First-principles data

RuHfSc [Amm2] / r2SCAN / (ρλ)_max (worst transport axis) 24.4 ×10⁻¹⁶ Ω m²
AlFe<sub>5</sub>Si<sub>4</sub> [P4/mmm] / r2SCAN / (ρλ)_max (worst transport axis) 29.7 ×10⁻¹⁶ Ω m²